At the HSE06 level, O vacancy in La4Zr3O12 in P1 (site 1a at 0.66 0.49 0.18) shows an E(-/2-) - E_VBM of 5.33 eV and an E_CBM - E(-/2-) of 0.14 eV.
At the HSE06 level, a H_i center in dibarium trisilicate in No. 4 shows an E(+/-) - E_VBM of 4.29 eV and an E_CBM - E(+/-) of 2.00 eV.
At the r2SCAN+rVV10 with HSE06 band edges level, a Mn_Al center in wurtzite aluminium antimonide (remark: further charges may be stable) shows an E(0/-) - E_VBM of 0.09 eV and an E_CBM - E(0/-) of 1.55 eV.
According to DD-RSH-CAM, a Cd_Te center in ordered Mg0.2Cd0.8Te in No. 119 (site 2c at 0 0.5 0.25) has an E(2+/+) - E_VBM of 1.37 eV, an E_CBM - E(2+/+) of 0.94 eV, an E(+/0) - E_VBM of 1.38 eV, an E_CBM - E(+/0) of 0.93 eV, an E(0/-) - E_VBM of 1.99 eV and an E_CBM - E(0/-) of 0.32 eV.
At the DD-RSH-CAM level, an Al_Sn center in rutile tin(IV) oxide shows an E(2+/+) - E_VBM of 0.32 eV, an E_CBM - E(2+/+) of 3.81 eV, an E(+/0) - E_VBM of 1.42 eV, an E_CBM - E(+/0) of 2.72 eV, an E(0/-) - E_VBM of 1.99 eV and an E_CBM - E(0/-) of 2.14 eV.
At the DD-RSH-CAM level, N on O's site in Na2HfSi2O7 in P-1 (site 2i at 0.22 0.61 0.83) shows an E(0/-) - E_VBM of 4.10 eV and an E_CBM - E(0/-) of 4.69 eV.
According to r2SCAN with HSE06 band edges, a Sn_Sb center in O6 Sb2 W1 in No. 2 (site 2i at 0.38 0.92 0.33) has an E(+/0) - E_VBM of 1.18 eV, an E_CBM - E(+/0) of 1.27 eV, an E(0/-) - E_VBM of 1.21 eV and an E_CBM - E(0/-) of 1.23 eV.
At the HSE06 level, a V_O center in Bi2 O6 Zn1 Zr1 in No. 146 (site 9b at 0.1 0.73 0.28) (remark: further charges may be stable) shows an E(2+/0) - E_VBM of 2.69 eV, an E_CBM - E(2+/0) of 1.56 eV, an E(0/2-) - E_VBM of 3.16 eV and an E_CBM - E(0/2-) of 1.09 eV.
At the HSE06 level, a Tm_Ba center in Ba2 Nb1 O6 Tm1 in No. 225 (remark: further charges may be stable; 4f levels left out) shows an E(+/0) - E_VBM of 4.11 eV and an E_CBM - E(+/0) of 0.39 eV.
According to r2SCAN, C on Si's site next to interstitial N in diamond cubic Si in Fd-3m has an E(+/0) - E_VBM of 0.16 eV and an E(0/-) - E_VBM of 0.67 eV.
At the r2SCAN level, the Mg_Al-C_N complex in wurtzite aluminium nitride shows an E(0/-) - E_VBM of 0.80 eV and an E(-/2-) - E_VBM of 2.58 eV.
At the HSE06 level, an Al_Zn center in Cd2 Mg1 Se4 Zn1 in No. 82 shows an E(+/0) - E_VBM of 2.20 eV and an E_CBM - E(+/0) of 0.03 eV.
At the r2SCAN with HSE06 band edges level, an O_N center in Br3 C1 Li1 N2 Sr2 in No. 227 (remark: further charges may be stable) shows an E(+/-) - E_VBM of 3.73 eV and an E_CBM - E(+/-) of 1.49 eV.
At the r2SCAN with HSE06 band edges level, a N_S center in Al2 C1 S1 in No. 115 (remark: further charges may be stable) shows an E(0/-) - E_VBM of 0.36 eV and an E_CBM - E(0/-) of 0.83 eV.
According to HSE06, Li on Cd's site in Cu2CdGeTe2Se2 in Fmm2 has an E(0/-) - E_VBM of 0.03 eV and an E_CBM - E(0/-) of 0.58 eV.
At the r2SCAN with HSE06 band edges level, a Pr_K center in H3 K1 O8 Se2 in No. 14 (remark: further charges may be stable; 4f levels left out) shows an E(2+/0) - E_VBM of 2.72 eV and an E_CBM - E(2+/0) of 3.11 eV.